| Formula | Case | Theory | Remark | Result |
|---|---|---|---|---|
| solid Ba(C9H23N3)(C2H12B2N)2 (C9H23N3 has SMILES CN(C)CCN(C)CCN(C)C, C2H12B2N has SMILES [BH3-][N+]([BH3-])(C)C) | molecular crystal, sp. gr. P21/c, Z(primitive) = 4 | rev-vdW-DF2 | - | density 1.211 g cm⁻³; lattice repeat distance along the unique axis 18.646 Å |
| solid Mo(C4H6)(C5H5)(allyl) (C4H6 has SMILES C=CC=C) | molecular crystal, sp. gr. P21/c, Z(primitive) = 4 | rev-vdW-DF2 | - | density 1.715 g cm⁻³; lattice repeat distance along the unique axis 7.377 Å |
| tetragonal (P42/nmc) Hf0.5Zr0.5O2 with Ce on 6.25% of the cation sites | clamped to the polar phase's (111) plane at +2% biaxial strain, in its own lowest orientation, one quasi-random Hf15Zr15Ce2O64 cell | r²SCAN+rVV10 | the tetragonal cell is distorted, and is tetragonal only on average | density 8.087 g cm⁻³; effective phonon frequency of the polar modes 264 1/cm |
| tetragonal (P42/nmc) phase of Hf0.5Zr0.5O2 doped with Sc on 6.25% of cation sites, with 1.56% of the O sites vacant for charge compensation | in-plane lattice fixed to the polar phase's (111) plane at -3% biaxial strain, most stable orientation of this phase, one Hf15Zr15Sc2O63 special quasirandom structure | r²SCAN+rVV10 | the tetragonal cell is distorted, and is tetragonal only on average | density 7.843 g cm⁻³; effective phonon frequency of the polar modes 309 1/cm |